DFT results

With HSE06 (relaxed in HSE06), we obtain for nitrogen substituting for oxygen in amorphous gallium zinc oxide with Ga:Zn = 1:2 (O site originally coordinated by Ga (1.82 Å) and two Zn (1.92 and 1.99 Å)) (remark: a learned potential made the glass; not checked against measurements, and a related check on crystals missed; one site in one model) an effective U parameter (correlation energy) of 1.03 eV.
Calculations on a vacancy on the O sublattice paired with H at an interstitial site (V_O–H_i) in quartz (O2Si) (P3221) (spin-1/2 center with charge 0 and roughly C1 symmetry) with r2SCAN on HSE06 geometries (remark: this charge is never the stable one) yield an integrated spin density summed over all H sites of 0.00 electrons, an integrated spin density summed over all O sites of 0.36 electrons and an integrated spin density summed over all Si sites of 0.64 electrons.
With RPBE//rev-vdW-DF2, we obtain for CH2NH2* → CHNH2* + H* on Al/Ni-terminated NiAl(110) a barrier height from the adsorbed reactant to the transition state of 0.83 eV.
Calculations on HI on Si(111) whose top Si atoms each carry one H (undissociated, 0.87 molecules/nm²) with r2SCAN+rVV10 yield a deformation energy of the surface of 0.00 eV, an E_def(adsorbate) of 0.00 eV, an adsorbate-slab interaction energy, excluding deformation energies of -0.13 eV, a non-local van der Waals contribution to the adsorption energy of -0.10 eV, a ΔZPE_ads of 0.02 eV and a highest harmonic vibrational frequency of the adsorbate of 2241 cm^-1.
With r2SCAN on r2SCAN+rVV10 geometries, we obtain for a C atom (bonded to 2 H and N) of gaseous N-methylmethanimine (MeNCH2) (in the isolated-molecule limit) a ground-state QTAIM charge of C of 0.73 e and a Bader charge of C with the core hole (hole charge included) of -0.45 e.
Calculations on the removal of one surface atom as CuH(g) on Cu(110) + 2.8 H/nm² (adsorbed on the bare surface) (0.72 nm² supercell) with r2SCAN+rVV10 (remark: not checked against measurements; an upper bound) yield a lowest-energy removal cost among the sites examined, any ligands taken off the surface of 4.10 eV.
Calculations on a Ga atom (bonded to 5 O; 2.70 Å from the defect) at interstitial H (charge -1; as a hydroxyl; nearest metals Ga at 2.3 Å, In at 2.6 Å, In at 2.7 Å, Ga at 2.7 Å and In at 2.9 Å) in amorphous In-Ga-Zn oxide (In:Ga:Zn = 2:2:1) with DFT (r2SCAN) (remark: not checked against measurements; a learned potential made the glass; the structure isn't a minimum in HSE06; metals trap two of the electrons, and in HSE06 such forms are almost never as stable as charge +1; without the cell's charged background, about 0.2 eV higher per unit of positive charge; with the core hole its sign may differ) yield an initial-state Ga 1s core-level binding energy shift relative to the Ga average in the defect-free film of -0.11 eV and a Ga 1s binding energy shift in the initial-state approximation, relative to the same atom without the defect of 0.07 eV.
With DFT-LDA, we obtain for the perovskite phase of SrTiO3 ((001) film clamped to the lattice of SrIrO3, space group Ima2, pseudocubic axes a ≤ b, single domain at 0 K and fixed strain) (remark: the same calculation in r2SCAN+rVV10 missed its lab check; the cell is polar, so this may be a frozen ferroelectric's response; its symmetry isn't settled; omits the quantum motion that keeps real SrTiO3 non-polar) a smallest eigenvalue of the static dielectric tensor of 108, a second-largest principal static dielectric constant of 166 and a lower bound on the highest principal static permittivity of 200.
With PBE0-D3(BJ)//ωB97X-D3(BJ), we obtain for dissociative attachment of a free electron to an isolated TeI molecule producing Te and I⁻ (remark: not checked against measurements) a thermochemical reaction threshold ΔE(0 K) of -1.04 eV.
Calculations on gaseous SeCl(NCO) (name: chloro(isocyanato)selenium) with ωB97M-V//ωB97X-D3(BJ) yield a cation energy change on optimisation from the neutral molecule's geometry of -0.20 eV and an anion energy change on optimisation from the neutral molecule's geometry of -1.57 eV.
With PBE0-D3(BJ) on r2SCAN+rVV10 geometries, we obtain for one CH4 molecule in a-SiO2 (1 OH per 6 Si, Si36O75H6 supercell) (one cell, at the bottleneck, ring composition Si10O10, d(center–nearest atom, pristine glass) = 0.72 Å, contact d_min = 1.77 Å (H···H)) (remark: not checked against measurements; the glass is a bond-switching model) an ETS − E_gas for permeation (TS: highest point of the easiest path through the glass, gas: free-gas reference state) of 2.16 eV and a diffusion barrier (highest point on the lowest-barrier path through the glass, relative to the lowest-energy site) of 2.49 eV.
With DFT-LDA, we obtain for indium-doped wurtzite GaN (16.7% of cation sites) ((0001) film, equibiaxial strain -3%, one SQS realization (Ga40In8N48), single polarization domain) (remark: the same calculation in r2SCAN+rVV10 missed its lab check) an effective piezoelectric coefficient d33,f of a clamped film along the film normal of 1.34 pm/V.
With ωB97M-V/SMD//B3LYP-D4 with no outer waters, we obtain for the C5H10NO4⁺ cation in water (singlet, protonated at amine N and carboxyl O ×2; ligand, in any protonation state: L-glutamate) an IAO charge on the most negative donor atom of -0.58 e and a charge of the most positive hydrogen atom in the intrinsic atomic orbital basis of 0.439 e.
Calculations on a vanadium-for-Mg substitution in rock-salt MgO (neutral charge state, spin moment 3 μB, defect density 1×10²⁰ cm⁻³) with HSE06 (partly with r2SCAN force constants) + T-matrix and Boltzmann transport (remark: the same calculation in r2SCAN missed its lab check; leaves out scattering by the defect's spin or reorientation) yield an average phonon-defect scattering rate at 2 THz due to force-constant changes only of 0.085 ns⁻¹, an average phonon-defect scattering rate at 3 THz due to force-constant changes only of 0.37 ns⁻¹, an average phonon-defect scattering rate at 4 THz due to force-constant changes only of 1.0 ns⁻¹, an average phonon-defect scattering rate at 6 THz due to force-constant changes only of 3.8 ns⁻¹, an average phonon-defect scattering rate at 8 THz due to force-constant changes only of 13 ns⁻¹ and an average phonon-defect scattering rate at 12 THz due to force-constant changes only of 42 ns⁻¹.
With DFT (r2SCAN), we obtain for a Ga atom (bonded to 5 O at 1.90 to 1.97 Å) (the lower in coupling of 2 such) in non-crystalline Ga2O3 (defect-free, melt-quenched sample 2) (remark: such values missed their lab check; a learned potential made the glass) a nuclear quadrupole coupling constant C_Q of ⁷¹Ga of 16.2 MHz and an asymmetry ηQ of the quadrupole coupling tensor of 0.51.
Calculations on the m-ZrO2(-111)-supported Ru_2 cluster (bare support) (lowest-energy structure found, unreacted with the surface) with HSE06+D3(BJ)//r2SCAN+rVV10 (remark: the same calculation in r2SCAN+rVV10 missed its lab check; rests on an intact structure that is metastable against reacting with the surface; the program warned about an electronic state) yield a per-atom dissociation energy of the supported cluster into isolated adatoms of 0.74 eV and a detachment energy of one atom to an isolated adatom of 1.47 eV.
Calculations on gaseous AsH2(OtBu) (name: (tert-butoxy)arsine) with binary-encounter-Bethe (BEB) theory on Hartree-Fock orbitals with an ωB97M-V threshold (remark: not checked against measurements) yield a total electron ionization (EI) cross-section maximum of 16.1 Å² and a position of the maximum in the electron ionisation cross-section of 75 eV.
Calculations on the gas-phase dissociative ionization e⁻ + MoO2Cl2(py) → MoO2Cl2⁺ + pyridine + 2 e⁻ (py: pyridine) with ωB97M-V//ωB97X-D3(BJ) (remark: not checked against measurements) yield a thermochemical reaction threshold ΔE(0 K) of 12.44 eV.
With r2SCAN+rVV10, we obtain for an antiparallel bilayer of MoS2 with its upper layer shifted 1/6 of the cell's long diagonal from AbA AcA stacking (sites lettered from the bottom, anions in capitals, AbA BaB is at 1/3) (remark: not checked against measurements) a ΔE relative to AbA BaB stacking of 43.01 meV per unit cell and an interlayer distance between facing atomic planes of 3.445 angstrom.
With ωB97M-V/SMD//B3LYP-D4, we obtain for the third transition state in the aqueous cleavage of the Si-N bond of SiF-NH at a corner of the cage Si4(NH)6, whose other corners bear H (a cluster model of silicon nitride) by F⁻ (3 further explicit waters, etchant at 1 mol/L, associative path; at this point: Si-N breaks) a WBI of the Si–N bond to the leaving group of 0.19, a partial charge on the central Si from IAO population analysis of 1.90 e and an intrinsic atomic orbital (IAO) charge of the departing nitrogen of -0.99 e.
Calculations on Mo (Im-3m) (in compression along [111], other stresses relaxed) with DFT (r2SCAN) (remark: past the first instability in r2SCAN) yield a volumetric strain (expansion positive) under 24% compressive strain of -7.0 %, a volumetric strain (expansion positive) under 26% compressive strain of -7.2 %, a volumetric strain (expansion positive) under 28% compressive strain of -6.4 % and a volumetric strain (expansion positive) under 30% compressive strain of -5.8 %.
With ωB97M-V//ωB97X-D3(BJ), we obtain for dissociative electron ionisation of isolated Fe(OH) (products: Fe, OH⁺, 2 e⁻) (remark: not checked against measurements; a ground state's spin is unsure) a thermochemical reaction threshold ΔE(0 K) of 16.20 eV.
With DFT (r2SCAN), we obtain for Al2O3 (R-3c) (α-Al2O3 structure type, tensile axis ∥ [2-1-10], other σij = 0) (remark: past the first instability in r2SCAN) a stiffness of the softest long-wavelength acoustic mode at a tensile strain of 15% of -68.5 GPa.
Calculations on sulfur at the Σ9 (114)[1-10] symmetric tilt grain boundary in fcc iridium (1 solute atom per 1.25 nm²) with DFT (r2SCAN) (remark: only its sign was checked against measurements; the parted cell's thin grains changed as it relaxed) yield a Rice-Wang ΔW_sep per solute, no solute migration to a better surface site after cleavage (< 0 embrittling) of -3.29 eV and a ΔW_sep per unit area, no solute redistribution after cleavage of -0.42 J m⁻².
With harmonic transition-state theory on rev-vdW-DF2, we obtain for the reaction CH4* → CH3* + H* on Al/Ir-terminated IrAl(110) (remark: this method missed its lab check on barriers) a log10 of the forward rate coefficient in s⁻¹ at 200 °C of 4.8, a log10 of the forward rate coefficient in s⁻¹ at 300 °C of 5.8, a log10 of the forward rate coefficient in s⁻¹ at 400 °C of 6.5, a lg(k_rev/s⁻¹) at 300 °C, site-normalised, unit coverages of 5.8 and a common logarithm of the reaction probability per molecule striking the surface from the gas at 300 °C of -5.8.
With ωB97M-V without VV10//ωB97X-D3(BJ), we obtain for gaseous SiMe3(CH2Ph) (name: (benzyl)trimethylsilane) a total dipole moment of 0.62 D.
With DFT (r2SCAN), we obtain for Sm-substituted Pbca Hf0.5Zr0.5O2 (antipolar orthorhombic), Sm/(all cations) = 18.8%, compensating O vacancy site fraction = 4.69% (unstressed, disorder represented by a single Hf13Zr13Sm6O61 quasirandom cell) (remark: not checked against measurements; the polar phase is strongly distorted; a more distorted form of the stress-free polar phase is lower; the antipolar phase is strongly distorted) a relative energy with respect to the ferroelectric Pca2_1 phase of -17.5 meV per formula unit.
With HSE06 + transition-state theory with a kT/h prefactor, we obtain for an O vacancy near the interface of a-Al2O3 on In2O3(001) in the bixbyite (Ia-3) structure (4.8 Å into the bixbyite In2O3 from interface 2, total charge +1, reaction: H in the O vacancy → the vacancy + H on a nearby anion) (remark: one path at one site in one model; not checked against measurements) a log10 of the ZPE-corrected forward rate constant in s⁻¹ at 125 °C of -6.0, a log10 of the ZPE-corrected forward rate constant in s⁻¹ at 400 °C of 2.0, a log10 of the ZPE-corrected reverse rate constant in s⁻¹ at 125 °C of 2.8 and a log10 of the ZPE-corrected reverse rate constant in s⁻¹ at 400 °C of 7.2.
Calculations on a trivalent carbon defect bonded to three silicon atoms near the interface of SiO2 on the polar faces of 4H-SiC (0.8 Å into the 4H-SiC from interface 2, the C face, (000-1), of 4H-SiC against SiO2, total charge 0, reaction: C-H + HF → C-F + H2) with hybrid DFT (HSE06) (remark: one path at one site in one model; not checked against measurements) yield an EIS − [E(neutral passivated site) + E(HF, gas)] of -0.04 eV, a final-state energy relative to the isolated neutral passivated site and gas-phase HF of 2.16 eV and a reaction energy ΔEr with non-interacting reactants and non-interacting products of 2.11 eV.
Calculations on Sm-doped m-Hf0.5Zr0.5O2 (P21/c), 12.5 cat% Sm, with 3.12% compensating O vacancies (unstressed, disorder represented by a single Hf14Zr14Sm4O62 quasirandom cell) with DFT (r2SCAN) yield a direction-averaged clamped-strain static permittivity of 19.1, a minimum principal value of the static relative permittivity tensor at fixed strain of 16.4, an intermediate principal value of the clamped static dielectric tensor of 19.7 and a largest principal static dielectric constant at fixed strain of 21.3.
Calculations on gaseous CrBr2 (name: chromium dibromide) with ωB97M-V//ωB97X-D3(BJ) yield an anion energy change on optimisation from the neutral molecule's geometry of -0.34 eV.
Calculations on wurtzite AlN with Y on 16.7% of the cation sites ((0001) film at +1% biaxial strain, one quasi-random Al40Y8N48 cell) with r2SCAN+rVV10 (remark: not checked against measurements) yield an a of 3.256 angstrom and a c of 5.033 angstrom.